Crystal & Symmetry & Case & Theory & Remark & Result \\
\hline
Ga$_{3}$BN$_{3}$P & P3m1 & (11-20) surface, 7.9 Å thick layer & r2SCAN & - & electron affinity (EA) 3.94 eV \\
PdAuNiSn$_{2}$ intermetallic & P3m1 & (11-20) surface, 6.5 Å thick layer & PBEsol & - & WF 4.57 eV \\
LaFeAl$_{2}$O$_{6}$ (lanthanum iron aluminum oxide) & R3 & - & PBEsol & not the ground state & G$_{VRH}$ 103.3 GPa; polycrystalline Young's modulus (Hill) 262.8 GPa; stiffness matrix element C11 365.3 GPa; stiffness matrix element C12 136.0 GPa; stiffness matrix element C13 101.3 GPa \\
Ti2Ir2CoCuAl2 & P-4m2 & neutral Cu vacancy, 32-atom cell, from the pure elements & PET-OMat-S (machine-learned potential) & - & formation enthalpy 0.31 eV \\
In$_{2}$Ga$_{2}$Se$_{3}$Te & Pm & two-dimensional (2D) nanosheet, 1-layer-thick film & rVV10 & doubtful & electron affinity (EA) 4.80 eV \\
B4P2AsSb & P-4m2 & Te substituting for As, 1 in 8 & PBEsol & doubtful & substitutional energy 2.24 eV \\
Ti$_{2}$MoAl intermetallic & P4/mmm & neutral Mo-site vacancy, supercell of 32 atoms & HSE06 & - & density of states within about 0.4 eV of the Fermi energy 0.534 states/eV per atom \\
Cd$_{2}$Zn$_{4}$S$_{3}$Te$_{3}$ & P3m1 & Ag at the Cd position (next to 3 S and 1 Te), 1 of 8 replaced & r2SCAN & doubtful & calculated largest spacing between adjacent energy levels near the Fermi level 0.504 eV \\
Zr$_{2}$Mo$_{2}$C$_{3}$ (zirconium molybdenum carbide) & P-1 & Cl at the C position (next to 3 Mo and 3 Zr), 1 of 15 replaced & PBEsol & - & density of states within about 0.4 eV of the Fermi energy 0.437 states/eV per atom \\
LiNi$_{2}$IO$_{6}$ & R3 & neutral Li-site vacancy, 40-atom cell, chemical potentials of the pure elements & SCAN+rVV10 & doubtful: it includes the strain energy of another functional's geometry & formation enthalpy 5.01 eV \\
Ca3Zn2As4 & C2/m & - & r2SCAN & - & density of states within about 0.2 eV of the Fermi energy 0.100 states/eV per atom \\
Hf$_{3}$Zr$_{3}$Nb$_{2}$N$_{8}$ (hafnium zirconium niobium nitride) & C2/m & neutral C at an interstitial site, 48-atom cell, chemical potentials of the pure elements & r2SCAN+SOC & doubtful: it includes the strain energy of another functional's geometry & formation enthalpy 5.97 eV \\
Rb$_{2}$TeCl$_{2}$Br$_{4}$ & I4/m & (101) surface, 12.2 Å thick layer & r2SCAN+D4 & - & ionisation energy 6.22 eV \\
Ti$_{2}$Ag intermetallic & I4/mmm & Sn at the Ti position, 1 of 18 replaced & optPBE-vdW & - & substitutional energy -0.21 eV \\
Cd$_{6}$HgTe$_{7}$ (cadmium mercury telluride) & P1 & Sb at the Te position (site 1 of 7), 1 of 14 replaced & HSE06 & - & calculated largest spacing between adjacent energy levels near the Fermi level 0.980 eV; calculated HOMO-LUMO energy gap ΔE$_{HL}$ 0.000 eV \\
BaPt$_{3}$ intermetallic & R-3m & (11-20) surface, 9.1 Å thick layer & r2SCAN+SOC & - & density of states within about 0.2 eV of the Fermi energy 0.772 states/eV per atom \\